amorphous HfO$_2$ with 6.7 OH groups/nm², surface Hf atom (bonded to 6 O, and to F of the adsorbate; 3.3 Å below the adsorbate-free surface's top heavy atom) beside intact adsorbed BF3, 0.84 nm⁻² coverage | r²SCAN on r²SCAN+rVV10 geometries (remark: one small patch, and a learned potential made the glass; a bond of the surface opens) | Bader effective charge of hafnium in the ground state 2.64 e | Bader charge on core-ionised Hf, counting the hole's positive charge 2.78 e